Computed values

Formula, Space group, System, Functional, Remark, Result
reaction Ti(CH3CH(CH3)O)3(CH3C(CH3)O)* → Ti(CH3CH(CH3)O)3* + CH3C(CH3)O* on Si/Ti-terminated Ti5Si3(0001), -, -, r²SCAN+rVV10//rev-vdW-DF2, "the same calculation in rev-vdW-DF2 missed its lab check; run without spin, with rev-vdW-DF2's change with spin added; the program warned about an electronic state", activation energy from the adsorbed reactant 0.32 eV
perovskite SrZrO3 with 1 In_Zr and 1 Ta_Zr substitutions in 8 formula units, -, "stress-free P-1 cell, most stable atomic arrangement found", r²SCAN+rVV10, not checked against measurements, fraction of O character at the top of the valence band 0.86; fraction of In character at the top of the valence band 0.10; proportion of the conduction band edge derived from zirconium states 0.48; proportion of the conduction band edge derived from tantalum states 0.40; proportion of the conduction band edge derived from oxygen states 0.08
wurtzite AlN, P63mc, "Zn on Al's site, charge +1, spin 1, about Cs symmetry, nucleus: Al with 4 N at 1.87 to 1.90 Å, 1.9 Å from the atom with the most spin, mean of 2 alike", r²SCAN on HSE06 geometries, the isotropic part lacks core polarization, ²⁷Al isotropic hyperfine coupling constant -11.4 MHz; b(²⁷Al) = (A_∥ − A_iso)/2 0.46 MHz
Si_Al defect near the interface between amorphous Al2O3 and the amorphous InGaZnO4 beneath it, -, "at a depth of 0.5 Å in amorphous Al2O3 from interface 2, 4-fold coordinated by O", HSE, one site in one model; shallow levels aren't counted, stable defect charge from VBM to CBM of amorphous InGaZnO4 1 e
a-InZnO (In:Zn = 1:2), -, "Zn atom (bonded to 4 O at 1.92 to 2.03 Å), melt-quench model no. 4, without defects", r²SCAN, such values missed their lab check; a learned potential made the glass, ⁶⁷Zn NMR quadrupolar coupling parameter C_Q 20.3 MHz; quadrupole asymmetry parameter η 0.85
polar orthorhombic (Pca21) Hf0.5Zr0.5O2 with Y on 3.12% of the cation sites and P on 3.12% of the cation sites, -, "stress-free, one quasi-random Hf15Zr15YPO64 cell, single domain, axis 1 the long one and 3 along the polarization as counted from fluorite", HSE, not checked against measurements, e33 -1.21 C m⁻²; e31 -2.01 C m⁻²; e32 -1.59 C m⁻²; e15 -0.26 C m⁻²; e24 0.55 C m⁻²
hexagonal Ru, P6_3/mmc, "interstitial H paired with W substituting for Ru, 3.32 Å pair in a 96-site cell, 3 host atoms common to both first shells, H–Ru coordination number 6", r²SCAN, not checked against measurements, E_b (positive if bound) 0.022 eV
ZnInGaO4, R3m, "P on Ga's site, ordered model, charge +2, no free-carrier scattering, 1e20 defects/cm³", PBEsol (partly with r²SCAN force constants) + T-matrix and Boltzmann transport, "the same calculation in r2SCAN missed its lab check on dopants that give free carriers; the real, disordered material conducts heat much less well", "average phonon-defect relaxation rate 1/τ at 1 THz, mass mismatch only 0.031 ns⁻¹; average phonon-defect relaxation rate 1/τ at 1.5 THz, mass mismatch only 0.17 ns⁻¹"
a-InGaZnO (In:Ga:Zn = 3:1:1), -, "In atom (bonded to 5 O and 1 H; to 6 O without the defect; 2.10 Å from the defect) at an O vacancy holding one H (charge -1; as H on metal; the missing O was bonded to 2 In and 2 Zn; nearest metals Zn at 1.8 Å, Zn at 1.9 Å, In at 2.1 Å, In at 2.6 Å and Zn at 3.7 Å)", r²SCAN, "not checked against measurements; a learned potential made the glass; it may ionize in a larger cell; metals trap two of the electrons, and in HSE06 such forms are almost never as stable as charge +1; without the cell's charged background, about 0.2 eV higher per unit of positive charge; with the core hole its sign may differ", "initial-state ΔBE(In 1s) vs. the In mean in the defect-free film 0.61 eV; In 1s binding energy shift without final-state effects, relative to the same atom in the absence of the defect 0.45 eV"
4H-SiC, P63mc, "Cl on C's site next to Mg on Si's site, 4H polytype, charge +1, Cs symmetry", PBEsol at r²SCAN's lattice, the structure may be metastable in r2SCAN, "interatomic distance d_Mg–C from the defect Mg, averaged over 3 adjacent C atoms 2.015 Å"
F-terminated wurtzite ZnO(10-10) with 11.9 F/nm², -, "ligand transfer F* + B(OCH3)3 → OCH3* + BF(OCH3)2, which hands OCH3 to a top Zn atom (originally bonded to 4 F and 1 O), surface area of 1.34 nm² per cell", HSE06-D3(BJ)//r²SCAN+rVV10, "not checked against measurements; the surface is metastable, as it has a lower form", "adsorption energy of the unreacted molecule (negative = exothermic) -1.27 eV; energy of reaction between the separated reactants and the separated products -0.21 eV; reaction energy from the separated reactants to the adsorbed products, before desorption -0.41 eV; desorption energy (E_des) of the gas-phase product 0.20 eV"
tetragonal rutile O2Sn, -, "nickel atom occupying a tin lattice site (Ni_Sn), net magnetization 1 μB (q = +1), 0 μB (q = 0)", DD-r²SCAN, "a lower electronic state was found; such barriers missed their lab check, and real ones can be far lower", "E_b,n (classical, CC diagram, q = +1 before capture) 0.77 eV; Marcus electron-capture barrier, q = +1 0.80 eV; classical hole capture barrier at charge 0 from the configuration coordinate diagram 0.00 eV; E_b (Marcus), hole capture, q = 0 0.00 eV"